Calculated properties

WC predicts that a (100) surface slab of Ta4Mo (~11 Å slab cut parallel to the {210} planes of the cubic parent structure) has a density of electronic states g(E) within roughly 0.2 eV on either side of the Fermi level of 1.022 states/eV per atom.
DFT (r2SCAN) predicts that a (11-20) surface slab of MnCuGa (thickness of about 8 Å, with substitution of the outermost Cu by Li) has a density of electronic states g(E) within roughly 0.2 eV on either side of the Fermi level of 0.524 states/eV per atom, a spin polarization near EF of -43.73 % and a maximum site-projected spin moment of 3.852 Bohr magnetons.
vdW-DF gives the (11-20) facet of TiTaW in P3m1 (film thickness 11.3 Å) a density of electronic states g(E) within roughly 0.2 eV on either side of the Fermi level of 1.179 states/eV per atom.
hybrid DFT (HSE06) predicts that Pd2ZnIn in Fm-3m has a density of electronic states g(E) within roughly 0.2 eV on either side of the Fermi level of 0.294 states/eV per atom and an average Fermi velocity of 12.15 10⁵ m/s.
DFT (PBEsol) predicts that the (100) facet of V3B2 in P4/mbm (film thickness 11.4 Å) has a density of electronic states g(E) within roughly 0.2 eV on either side of the Fermi level of 0.623 states/eV per atom.
hybrid DFT (HSE06) predicts that Ta4WMn5 in P4/mmm has a density of electronic states g(E) within roughly 0.2 eV on either side of the Fermi level of 0.229 states/eV per atom.
hybrid DFT (HSE06) predicts that the (11-20) facet of TiCrAlC in P-6m2 (film thickness 5.8 Å) has a density of electronic states g(E) within roughly 0.2 eV on either side of the Fermi level of 0.303 states/eV per atom.
DFT (PBEsol) predicts that the (110) facet of MgAgSn in I4/mmm (film thickness 6.8 Å) has a density of electronic states g(E) within roughly 0.2 eV on either side of the Fermi level of 0.437 states/eV per atom.
DFT (r2SCAN) predicts that the (010) facet of TaNbMoP3 in Amm2 (film thickness 4.9 Å) (remark: doubtful: the cells may differ in a second way, such as a distortion that only some of them made, so their differences needn't come from the stated change) has a density of electronic states g(E) within roughly 0.2 eV on either side of the Fermi level of 0.667 states/eV per atom.
vdW-DF2 gives the (10-10) facet of Sc3Ru3Ge2Si in P-62m (film thickness 17.9 Å) a density of electronic states g(E) within roughly 0.2 eV on either side of the Fermi level of 0.446 states/eV per atom.
HISS predicts that the (110) facet of Sc3PtNi2 in P4/mmm (film thickness 9.0 Å) has a density of electronic states g(E) within roughly 0.2 eV on either side of the Fermi level of 0.394 states/eV per atom.
r2SCAN-L gives cubic CaAuBi a density of electronic states g(E) within roughly 0.2 eV on either side of the Fermi level of 0.114 states/eV per atom.